Calculated properties

[r²SCAN] arsenopyrite-type rhodium diantimonide, (001) slab, Sb termination above Sb and Rh: work function = 4.62 eV
[r²SCAN] ZnRhSm (#62), (210) slab, Rh termination above Sm: work function = 3.55 eV
[r²SCAN] Ni3Co4 (#71), (011) slab, a half-occupied layer of Ni termination above Ni and Co: work function = 4.60 eV
[r²SCAN] WMn2B4 (Immm), (112) surface, ending in B over MnB: work function = 4.75 eV
[r²SCAN] TiNb4In (Cmmm), (010) surface, ending in Nb over Nb and Nb: work function = 4.50 eV
[r²SCAN] CuNiHfSi2 (#119), (101) slab, Cu termination above Si: work function = 4.82 eV
[r²SCAN] Ni7Ca3B2 (#166), (01-12) slab, a half-occupied layer of Ca termination above B: work function = 3.74 eV
[r²SCAN+rVV10] rock-salt lanthanum monotelluride, (110) slab, a half-occupied layer of LaTe termination above LaTe: work function = 2.77 eV
[r²SCAN] TiHf4C5 (#87), (001) slab, TiHf4C5 termination above TiHf4C5: work function = 4.21 eV
[r²SCAN] W5V2 (#12), (31-1) slab, W5V2 termination above W5V2: work function = 4.85 eV
[r²SCAN+rVV10] IrLa4Se2S (#10), (10-1) slab, La2IrSe termination above La2SeS: work function = 3.14 eV
[r²SCAN] Ti3Sc5N8 (#166), (10-11) slab, a half-occupied layer of Sc2Ti2 termination above 4 N: work function = 3.52 eV